crystal  space group  system  functional  remark  formation energy [eV]
hexagonal AlCMoTi  P6_3mc, hexagonal  neutral point defect Vac_{Mo}, 32-atom cell, from the pure elements  HSE06 hybrid DFT  doubtful: it includes the strain energy of another functional's geometry  3.50
monoclinic Ca3Ga9Pt2  C2/m, monoclinic  neutral point defect Ca_{Pt}, 28-atom cell, from the pure elements  HSE06 hybrid DFT  doubtful: it includes the strain energy of another functional's geometry  2.39